Simulation summary

Crystal	Case	Functional	Dipole moment (1.4 Å apart) [D]	Dipole moment (1.5 Å apart) [D]	Dipole moment (1.6 Å apart) [D]	Dipole moment (1.8 Å apart) [D]	Dipole moment (2 Å apart) [D]	Dipole moment (2.2 Å apart) [D]
pair of neutral Nb and Sb atoms in vacuum	most stable electronic state found, plus sign indicates excess positive charge on the Sb side	scalar-relativistic r2SCAN	-0.73	0.11	-0.61	-1.57	-3.07	-3.64